* TaRe (Cmmm): r2SCAN magnetization M 0.00 μB per atom
* BaMnPF (P4/nmm): r2SCAN+rVV10 magnetization M 0.00 μB per atom
* wittichenite-type Cu3SbS3: HSE06 magnetization M 0.00 μB per atom
* InRh4Ti4Sb3 (P-43m): r2SCAN magnetization M 0.16 μB per atom
* CoMn2 (I4/mmm): r2SCAN magnetization M 0.00 μB per atom
* Ti7VO40S8 (P1): HSEsol (remark: the magnetic order is undecided) magnetization M 0.02 μB per atom
* Chevrel phase Mo6HoSe8: r2SCAN (remark: 4f moments left out) magnetization M 0.00 μB per atom
* TaHfGe (Pnma): r2SCAN magnetization M 0.00 μB per atom
* AlGaBaO4 (C2): HSE06 magnetization M 0.00 μB per atom
* thiospinel Ir2CuS4 (Fd-3m): r2SCAN+rVV10 magnetization M 0.00 μB per atom
* Ru4MnSr10O20 (I4/mmm): r2SCAN (remark: the magnetic order is undecided) magnetization M 0.00 μB per atom
* In31PdTe16Se32 (P1): r2SCAN+rVV10 (remark: the magnetic order is undecided) magnetization M 0.01 μB per atom
* NiTa2Si2 (C2/m): r2SCAN magnetization M 0.00 μB per atom
* Ga2Cu2Dy (I4/mmm): r2SCAN (remark: 4f moments left out) magnetization M 0.00 μB per atom
* Sn11OsO24 (Pmmm): r2SCAN magnetization M 0.00 μB per atom
* TiS (P63/mmc): PBEsol magnetization M 0.00 μB per atom
* Pd2Cu (Immm): r2SCAN magnetization M 0.00 μB per atom
* Cu5Ge2 (Cmcm): revTPSS magnetization M 0.00 μB per atom
* Be3Fe2B (P6_3/mmc): r2SCAN magnetization M 0.78 μB per atom
* ZrHf2N4 (I-42d): r2SCAN magnetization M 0.00 μB per atom
* titanium diarsenide (TiAs2) (Pnnm): PBEsol magnetization M 0.00 μB per atom
* Pt8Lu (I4/mmm): r2SCAN magnetization M 0.00 μB per atom
* Ta32PbBa7O88 (P312): r2SCAN magnetization M 0.00 μB per atom
* Nb12Ga3BiO36 (Cm): r2SCANh magnetization M 0.00 μB per atom
* BiPt3Ba6 (P2_1/m): r2SCAN+rVV10 magnetization M 0.00 μB per atom
* ScBi3Si6O18 (P3): r2SCANh magnetization M 0.00 μB per atom
* GeSiSe3 (C2/m): vdW-DF3-opt2 magnetization M 0.00 μB per atom
* AgMgCa (Pnma): r2SCAN+rVV10 magnetization M 0.00 μB per atom
* AlMnF5 (Cmcm): r2SCAN+U magnetization M 0.00 μB per atom
* PaInO4 (I4_1/amd): r2SCAN+rVV10 magnetization M 0.00 μB per atom
* Sr8MnHf7N16 (C2/m): r2SCANh magnetization M 0.00 μB per atom
* Co4Fe3Ge2 (P-3m1): r2SCAN magnetization M 1.57 μB per atom